Computed values

1. AmF<sub>6</sub>KNa [P-1]: DFT (r2SCAN) K 3p orbital occupancy per atom 6.0, VBM-referenced center of mass of the occupied K 3p partial DOS -10.39 eV, Am 6d orbital occupancy per atom 1.1, VBM-referenced center of mass of the occupied Am 6d partial DOS -3.80 eV, Am 5f orbital occupancy per atom 5.6, VBM-referenced center of mass of the occupied Am 5f partial DOS -1.26 eV
2. In<sub>3</sub>RhSc<sub>8</sub> [P6<sub>3</sub>mc]: DFT (r2SCAN) Sc 3d orbital occupancy per atom 1.8, Sc 3d-band center vs. E<sub>F</sub> (occupied states) -1.39 eV, Rh 4d orbital occupancy per atom 8.3, Rh 4d-band center vs. E<sub>F</sub> (occupied states) -2.84 eV, In 5s orbital occupancy per atom 1.3, In 5s-band center vs. E<sub>F</sub> (occupied states) -5.93 eV
3. Co<sub>2</sub>RuY<sub>6</sub> [Immm]: DFT (r2SCAN) Y 4d orbital occupancy per atom 2.1, Y 4d-band center vs. E<sub>F</sub> (occupied states) -1.47 eV, Co 3d orbital occupancy per atom 7.9, Co 3d-band center vs. E<sub>F</sub> (occupied states) -1.62 eV, Ru 4d orbital occupancy per atom 7.5, Ru 4d-band center vs. E<sub>F</sub> (occupied states) -1.58 eV
4. Zn2SiSe4 [I-42m]: DFT (r2SCAN) Zn 3d orbital occupancy per atom 10, VBM-referenced center of mass of the occupied Zn 3d partial DOS -6.32 eV, Si 3p orbital occupancy per atom 2.3, Se 4p orbital occupancy per atom 4.8, VBM-referenced center of mass of the occupied Se 4p partial DOS -2.31 eV
5. La2Fe2In [Immm]: DFT (r2SCAN) La 5d orbital occupancy per atom 2.3, La 5d-band center vs. E<sub>F</sub> (occupied states) -1.72 eV, La 4f orbital occupancy per atom 0.2, La 4f-band center vs. E<sub>F</sub> (occupied states) -1.11 eV, Fe 3d orbital occupancy per atom 6.6, Fe 3d-band center vs. E<sub>F</sub> (occupied states) -2.54 eV
6. Ba<sub>3</sub>Rh<sub>3</sub>Sn [Cmcm]: DFT (r2SCAN) Sn 5p orbital occupancy per atom 3.1, Sn 5p-band center vs. E<sub>F</sub> (occupied states) -2.59 eV
7. I<sub>3</sub>TlYb [Cmcm]: r²SCAN+rVV10 I 5p orbital occupancy per atom 5.2, VBM-referenced center of mass of the occupied I 5p partial DOS -4.24 eV
8. YRh4ZnAl2 [P4/mmm]: DFT (r2SCAN) Al 3p orbital occupancy per atom 2.1, Al 3p-band center vs. E<sub>F</sub> (occupied states) -3.48 eV
9. wurtzite MgO: DFT (r2SCAN) O 2p orbital occupancy per atom 5.5, VBM-referenced center of mass of the occupied O 2p partial DOS -1.32 eV
10. Cu<sub>2</sub>GaIr [P4/mmm]: DFT (r2SCAN) Ga 4p orbital occupancy per atom 2.4, Ga 4p-band center vs. E<sub>F</sub> (occupied states) -4.68 eV
11. La<sub>2</sub>PPd<sub>8</sub> [Amm2]: DFT (r2SCAN) La 5d orbital occupancy per atom 1.9, La 5d-band center vs. E<sub>F</sub> (occupied states) -2.88 eV, La 4f orbital occupancy per atom 0.2, La 4f-band center vs. E<sub>F</sub> (occupied states) -2.23 eV, Pd 4d orbital occupancy per atom 9.3, Pd 4d-band center vs. E<sub>F</sub> (occupied states) -3.02 eV
12. GaIrRuTi [F-43m]: DFT (r2SCAN) Ti 3d orbital occupancy per atom 2.7, VBM-referenced center of mass of the occupied Ti 3d partial DOS -3.47 eV, Ru 4d orbital occupancy per atom 7.4, VBM-referenced center of mass of the occupied Ru 4d partial DOS -3.17 eV, Ir 5d orbital occupancy per atom 8.0, VBM-referenced center of mass of the occupied Ir 5d partial DOS -4.07 eV
13. BaSrLa2Ir [P4/mmm]: DFT (r2SCAN) Ba 5p orbital occupancy per atom 5.9, Ba 5p-band center vs. E<sub>F</sub> (occupied states) -14.54 eV, La 5d orbital occupancy per atom 2.3, La 5d-band center vs. E<sub>F</sub> (occupied states) -1.56 eV, La 4f orbital occupancy per atom 0.2, La 4f-band center vs. E<sub>F</sub> (occupied states) -1.90 eV
14. C<sub>14</sub>H<sub>14</sub>IN<sub>3</sub> [P-1]: r²SCAN+rVV10 I 5p orbital occupancy per atom 5.7, VBM-referenced center of mass of the occupied I 5p partial DOS -0.12 eV
15. Al<sub>3</sub>Ga<sub>4</sub>Zn<sub>4</sub> [P-1]: DFT (r2SCAN) Zn 3d orbital occupancy per atom 9.9, Zn 3d-band center vs. E<sub>F</sub> (occupied states) -7.86 eV, Ga 4s orbital occupancy per atom 1.2, Ga 4s-band center vs. E<sub>F</sub> (occupied states) -6.03 eV, Ga 4p orbital occupancy per atom 2.3, Ga 4p-band center vs. E<sub>F</sub> (occupied states) -4.18 eV
16. Ba3SrIr2O9 [C2/c]: DFT (r2SCAN) Ba 5p orbital occupancy per atom 5.9, VBM-referenced center of mass of the occupied Ba 5p partial DOS -12.22 eV, Ir 5d orbital occupancy per atom 6.3, VBM-referenced center of mass of the occupied Ir 5d partial DOS -4.63 eV, O 2p orbital occupancy per atom 5.0, VBM-referenced center of mass of the occupied O 2p partial DOS -3.39 eV
17. Cu<sub>3</sub>Si<sub>2</sub> [R-3m]: DFT (r2SCAN) Cu 3d orbital occupancy per atom 9.7, Cu 3d-band center vs. E<sub>F</sub> (occupied states) -3.72 eV, Si 3p orbital occupancy per atom 3.0, Si 3p-band center vs. E<sub>F</sub> (occupied states) -5.24 eV
18. Br<sub>6</sub>RbTl<sub>5</sub> [C2/m]: r²SCAN+rVV10 Rb 4p orbital occupancy per atom 6.0, VBM-referenced center of mass of the occupied Rb 4p partial DOS -9.90 eV, Tl 6s orbital occupancy per atom 2.0, VBM-referenced center of mass of the occupied Tl 6s partial DOS -3.74 eV, Tl 6p orbital occupancy per atom 0.8, Br 4p orbital occupancy per atom 5.4
19. Ba<sub>2</sub>NbO<sub>6</sub>Rh [Fm-3m]: DFT (r2SCAN) O 2p orbital occupancy per atom 5.1, VBM-referenced center of mass of the occupied O 2p partial DOS -3.45 eV
20. O<sub>6</sub>Sr<sub>3</sub>V [Cmc2<sub>1</sub>]: DFT (r2SCAN) V 3d orbital occupancy per atom 3.0, VBM-referenced center of mass of the occupied V 3d partial DOS -3.69 eV, O 2p orbital occupancy per atom 5.0, VBM-referenced center of mass of the occupied O 2p partial DOS -2.01 eV
21. PaPuSe<sub>4</sub>Tl<sub>2</sub> [P2/m]: r²SCAN+rVV10 Tl 6s orbital occupancy per atom 1.9, Tl 6s-band center vs. E<sub>F</sub> (occupied states) -5.85 eV, Tl 6p orbital occupancy per atom 0.9, Pa 6d orbital occupancy per atom 2.4, Pa 5f orbital occupancy per atom 1.9, Pa 5f-band center vs. E<sub>F</sub> (occupied states) -1.02 eV
22. HgIn4P4S [R3m]: r²SCAN+rVV10 Hg 5d orbital occupancy per atom 9.9, VBM-referenced center of mass of the occupied Hg 5d partial DOS -6.63 eV, In 5s orbital occupancy per atom 1.0, VBM-referenced center of mass of the occupied In 5s partial DOS -6.11 eV, In 5p orbital occupancy per atom 1.7, P 3p orbital occupancy per atom 3.9
23. Rb3RuH7 [Fmm2]: DFT (r2SCAN) Rb 4p orbital occupancy per atom 6.0, VBM-referenced center of mass of the occupied Rb 4p partial DOS -11.34 eV, Ru 4d orbital occupancy per atom 7.5, VBM-referenced center of mass of the occupied Ru 4d partial DOS -1.58 eV, H 1s orbital occupancy per atom 1.3, VBM-referenced center of mass of the occupied H 1s partial DOS -2.78 eV
24. Au3Sn2Bi2 [C2/m]: r²SCAN+rVV10 Au 5d orbital occupancy per atom 9.6, Au 5d-band center vs. E<sub>F</sub> (occupied states) -5.16 eV, Sn 5s orbital occupancy per atom 1.7, Sn 5s-band center vs. E<sub>F</sub> (occupied states) -7.15 eV, Sn 5p orbital occupancy per atom 2.6, Sn 5p-band center vs. E<sub>F</sub> (occupied states) -3.37 eV
25. Mo2Ru6B [Fm-3m]: DFT (r2SCAN) Mo 4d orbital occupancy per atom 5.0, Mo 4d-band center vs. E<sub>F</sub> (occupied states) -3.02 eV, Ru 4d orbital occupancy per atom 7.2, Ru 4d-band center vs. E<sub>F</sub> (occupied states) -3.09 eV, B 2p orbital occupancy per atom 2.4, B 2p-band center vs. E<sub>F</sub> (occupied states) -5.06 eV
26. As<sub>2</sub>LaMn [I4/mmm]: DFT (r2SCAN) La 5d orbital occupancy per atom 2.1, La 4f orbital occupancy per atom 0.2, La 4f-band center vs. E<sub>F</sub> (occupied states) -2.25 eV, Mn 3d orbital occupancy per atom 5.6, Mn 3d-band center vs. E<sub>F</sub> (occupied states) -3.83 eV, As 4s orbital occupancy per atom 1.6
27. Au<sub>2</sub>LaPd [Cmcm]: DFT (r2SCAN) La 5d orbital occupancy per atom 2.1, La 5d-band center vs. E<sub>F</sub> (occupied states) -2.97 eV, La 4f orbital occupancy per atom 0.2, La 4f-band center vs. E<sub>F</sub> (occupied states) -2.56 eV, Pd 4d orbital occupancy per atom 9.4, Pd 4d-band center vs. E<sub>F</sub> (occupied states) -2.81 eV
28. LaNO<sub>2</sub>Ti [P1]: DFT (r2SCAN) La 5d orbital occupancy per atom 1.2, VBM-referenced center of mass of the occupied La 5d partial DOS -3.80 eV, La 4f orbital occupancy per atom 0.2, VBM-referenced center of mass of the occupied La 4f partial DOS -2.68 eV, Ti 3d orbital occupancy per atom 2.0, VBM-referenced center of mass of the occupied Ti 3d partial DOS -4.09 eV
29. VZn [Cmme]: DFT (r2SCAN) V 3d orbital occupancy per atom 4.1, V 3d-band center vs. E<sub>F</sub> (occupied states) -1.58 eV, Zn 3d orbital occupancy per atom 10, Zn 3d-band center vs. E<sub>F</sub> (occupied states) -7.81 eV
30. HfZr2Ni2Pd2P4 [Pm]: DFT (r2SCAN) Pd 4d orbital occupancy per atom 9.2, Pd 4d-band center vs. E<sub>F</sub> (occupied states) -3.96 eV, P 3p orbital occupancy per atom 3.8, P 3p-band center vs. E<sub>F</sub> (occupied states) -4.59 eV
31. Al<sub>3</sub>CuV<sub>12</sub> [Pmmm]: DFT (r2SCAN) V 3d orbital occupancy per atom 4.0, V 3d-band center vs. E<sub>F</sub> (occupied states) -1.49 eV, Cu 3d orbital occupancy per atom 9.6, Cu 3d-band center vs. E<sub>F</sub> (occupied states) -3.84 eV, Al 3p orbital occupancy per atom 2.6, Al 3p-band center vs. E<sub>F</sub> (occupied states) -2.70 eV
32. Cs<sub>2</sub>F<sub>12</sub>Rh<sub>3</sub>Tl [R-3m]: DFT (r2SCAN) Cs 5p orbital occupancy per atom 5.9, VBM-referenced center of mass of the occupied Cs 5p partial DOS -6.73 eV, Tl 6s orbital occupancy per atom 1.9, VBM-referenced center of mass of the occupied Tl 6s partial DOS -2.61 eV, Tl 6p orbital occupancy per atom 0.4, VBM-referenced center of mass of the occupied Tl 6p partial DOS -4.03 eV